First-principles data

* Mo3FeCo2B3 in Amm2: DFT (PBEsol) density 9.032 g/cm³, mean distance to the nearest neighbour 2.210 Å, lattice constant a 3.167 Å, lattice constant b 9.940 Å, lattice constant c 5.770 Å, mean distance from Fe to its 12 nearest neighbours 2.425 Å
* InGaSc3AlN6 in Cm: DFT (PBEsol) density 4.512 g/cm³, mean distance to the nearest neighbour 1.998 Å, lattice constant a 12.02 Å, lattice constant b 3.389 Å, lattice constant c 7.968 Å, β of the conventional cell 102.7 °